Simulation summary

PBEsol gives wilkmanite (Ni$_{3}$Se$_{4}$) [C2/m] a density of electronic states g(E) within roughly 0.2 eV on either side of the Fermi level of 0.543 states/eV per atom. PBE predicts that rhombohedral WTi$_{3}$C$_{4}$ (11$\bar{2}$0) [R$\bar{3}$m] (7.6 Å film) has a density of electronic states g(E) within roughly 0.2 eV on either side of the Fermi level of 0.363 states/eV per atom. LDA gives a two-dimensional structure of monoclinic ZrSnSe$_{4}$ [P2/m] (2 layers) a density of electronic states g(E) within roughly 0.2 eV on either side of the Fermi level of 0.239 states/eV per atom. PBEsol gives T′-La$_{2}$CuO$_{4}$ (1 0 0) (4.0 Å film) a density of electronic states g(E) within roughly 0.2 eV on either side of the Fermi level of 0.211 states/eV per atom. PBE gives a film with its surfaces parallel to the (010) planes of TaNb$_{3}$Ru$_{4}$ (about 12 Å thick (on the ordered crystal's own axes)) a density of electronic states g(E) within roughly 0.2 eV on either side of the Fermi level of 0.871 states/eV per atom. vdW-DF-cx predicts that a two-dimensional structure of 2H-TaS$_{2}$ [P6$_{3}$/mmc] (1 layer) has a density of electronic states g(E) within roughly 0.2 eV on either side of the Fermi level of 0.757 states/eV per atom. WC gives the (100) surface of WGeSi [I4mm] (8.2 Å film) a density of electronic states g(E) within roughly 0.2 eV on either side of the Fermi level of 0.552 states/eV per atom. PBE predicts that cubic Ti$_{2}$MoAl (1 1 0) [Fm$\bar{3}$m] (8.9 Å film) has a density of electronic states g(E) within roughly 0.2 eV on either side of the Fermi level of 1.027 states/eV per atom.